First-principles data

* W self-diffusion along the Σ7 (321)[-111] symmetric tilt grain boundary in bcc W: PBEsol (remark: the same calculation in r2SCAN missed its lab check) energy barrier for tungsten-vacancy migration parallel to [-111] 1.54 eV, energy barrier for tungsten-vacancy migration parallel to [1-45] 1.75 eV, E_m of the W self-interstitial along [-111] 0.72 eV, E_m of the W self-interstitial along [1-45] 3.56 eV
* the reaction H2O* + O* → 2 OH* on Co(0001): harmonic transition-state theory on rev-vdW-DF2 (remark: this method missed its lab check on barriers; a lower minimum lies just before the saddle) base-10 logarithm of the per-site forward rate constant in s⁻¹ at 200 °C and unit coverages 10.0, base-10 logarithm of the per-site forward rate constant in s⁻¹ at 300 °C and unit coverages 10.3, base-10 logarithm of the per-site forward rate constant in s⁻¹ at 400 °C and unit coverages 10.6
* (2×1)-reconstructed Si(100) carrying one H on every dimer atom and 0.8 adsorbed HF/nm², surface area of 1.18 nm² per cell: RPBE//r2SCAN+rVV10 (remark: a rebuilt layer, which a real surface needn't reach; r2SCAN+rVV10 missed its lab check on level shifts) ΔE_vac vs. the unmodified surface (referenced to the potential deep in the slab) 0.14 eV
* Ni2Ga in P63/mmc, r2SCAN structure: HSE06 (remark: the lattice has imaginary phonons at 295 K in one or more functionals) ballistic conductance per unit area across the (0001) plane 0.444 ×10¹⁵ S/m², ballistic conductance per unit area across the (10-10) plane 0.743 ×10¹⁵ S/m², ballistic conductance per unit area across the (11-20) plane 0.717 ×10¹⁵ S/m², ballistic conductance per unit area across the (10-11) plane 0.642 ×10¹⁵ S/m²
* the gas-phase ion-pair formation e⁻ + MoO2ClI → MoO2I⁺ + Cl⁻ + e⁻: r2SCAN-D4//ωB97X-D3(BJ) (remark: not checked against measurements) thermochemical threshold at 0 K 9.67 eV
* isolated neutral F–In atom pair, lowest-energy state found, ratio of the interatomic potential to the unscreened nuclear repulsion: scalar-relativistic r2SCAN (remark: not checked against measurements) screening function at an interatomic distance of 0.2 Å 0.258, screening function at an interatomic distance of 0.25 Å 0.199, screening function at an interatomic distance of 0.3 Å 0.156, screening function at an interatomic distance of 0.35 Å 0.126, screening function at an interatomic distance of 0.4 Å 0.104, screening function at an interatomic distance of 0.45 Å 0.0854
* gas-phase dissociation ZnEt(iBu)⁺ → Zn(iBu)⁺ + C2H5: ωB97M-V//ωB97X-D3(BJ) (remark: not checked against measurements) reaction energy for dissociation at 0 K 1.51 eV
* amorphous indium zinc oxide with an atomic In:Zn ratio of 5:1, O atom (bonded to 3 In and 1 Zn at 1.92 to 2.50 Å), quenched sample no. 2, free of defects: HSE06 on r2SCAN geometries (remark: such values missed their lab check; a learned potential made the glass) ¹⁷O quadrupolar coupling constant C_Q -1.67 MHz